LiYSiO4(001) (No. 14), terminated by O over O and Li, from the bulk band edges by DFT (r2SCAN) -> electron affinity χ 2.00 eV